Pd (110) [Fm-3m] grown on Mo (110) [Im-3m], lattice match 3 by r2SCAN+rVV10 -> work of separation 4.50 J/m², shortest distance across 2.44 Å, contact potential 0.234 eV
Pd3In7 (Im-3m) by DFT-r2SCAN -> density 8.69 g/cm³, energy above competing phases -24 meV/atom, cohesive energy 3.37 eV/atom, states at Fermi level 0.17 per eV per atom
RuAl (110) [Pm-3m]/SrTiO3 (100) [Pm-3m] contact by r2SCAN+rVV10 with HSE06 band edges (remark: this method failed a lab check: a barrier's change between two metals on one substrate) -> electron barrier 0.285 eV, hole barrier 3.05 eV
ScNiBi (110) [F-43m] grown on HfO2 (100) [P42/nmc] by r2SCAN+rVV10 -> work of separation 1.67 J/m², shortest distance across 2.02 Å, interface dipole 1.72 eV
ZnSe (110) [F-43m]/K2Te (111) [Fm-3m] junction, lattice match 2 by r2SCAN+rVV10 with HSE06 band edges -> valence offset (film less substrate) -1.78 eV, conduction offset (film less substrate) -2.22 eV
Al2O3 (0001) [R-3c] grown on ZnTe (110) [F-43m] by r2SCAN+rVV10 -> work of separation 0.460 J/m², shortest distance across 2.00 Å, interface dipole -0.213 eV
KMgF3 (100) [Pm-3m] grown on Ge (100) [Fd-3m], lattice match 4 by r2SCAN+rVV10 -> work of separation 0.303 J/m², shortest distance across 1.94 Å, interface dipole -0.622 eV
TaB2/InAs (110) interface by DFT-r2SCAN -> interface energy 1.31 J/m²
Fm-3m BaO(100) on Pm-3m SrTiO3(100), fit 2 by r2SCAN+rVV10 -> work of separation 1.08 J/m², shortest distance across 1.85 Å, interface dipole -2.65 eV
Fm-3m BaO(100) on P63/mmc CuAlO2(10-10) by r2SCAN+rVV10 -> work of separation 0.543 J/m², shortest distance across 1.76 Å, interface dipole -1.20 eV
BiNbO4 (010) [Pnna]/ZrO2 (210) [Pca21] junction by r2SCAN+rVV10 with HSE06 band edges -> valence offset (film less substrate) 0.291 eV, conduction offset (film less substrate) -1.07 eV
Hf2Ta2C3 (R-3m) by DFT-r2SCAN -> strain at the best match to AlN(0001) that keeps its symmetry 3.1 %, smallest cell that fits AlN(0001) within 2% 109 Å², strain at the best simple match to AlN(0001) that keeps its symmetry 3.1 %, strain at the best simple match to AlN(0001) 3.1 %
In (101) [I4/mmm]/CaZrO3 (010) [Pnma] contact by r2SCAN+rVV10 with HSE06 band edges (remark: this method failed a lab check: a barrier's change between two metals on one substrate) -> electron barrier 1.42 eV, hole barrier 4.22 eV
YCuSn (P63mc) by r2SCAN+rVV10 -> bulk modulus 87 GPa
Hf (0001) on an orthorhombic perovskite-structured SrHfO3 (001) substrate by r2SCAN+rVV10 -> spacing 1.33 Å
interface between a-Al0.6Ta0.4O1.9 and GaN by r2SCAN with hybrid band edges (remark: a learned potential made the glass) -> hole barrier 1.27 eV
Cu/Os by DFT-r2SCAN -> interface energy 1.27 J/m², work of separation 3.51 J/m²
Y3Ga2Te2 (P-6m2) by r2SCAN+rVV10 -> volume 26 Å³ per atom
Ni3InSn (R-3m), (01-12) facet, ISPIN = 1 by DFT-r2SCAN -> work function 4.6 eV
NbW9 (P2/m) by DFT-r2SCAN -> net moment 0.0 μB per atom
CaSi/Si (110) interface by r2SCAN with HSE06 band edges -> electron barrier 0.530 eV, hole barrier 0.589 eV
BeTe (110) [F-43m]/AlGaAs2 (100) [P-4m2] [zincblende (110)] junction by r2SCAN+rVV10 with HSE06 band edges -> valence offset (film less substrate) -0.109 eV, conduction offset (film less substrate) 0.525 eV
Fm-3m LiF(100) on Pnma CaSc2O4(100) by r2SCAN+rVV10 -> work of separation 0.573 J/m², shortest distance across 1.97 Å, interface dipole 0.0375 eV
TmAu (100) [Pm-3m]/ZnO (10-10) [P63mc] contact by r2SCAN+rVV10 with HSE06 band edges (remark: this method failed a lab check: a barrier's change between two metals on one substrate; 4f levels left out) -> electron barrier -0.173 eV, hole barrier 2.69 eV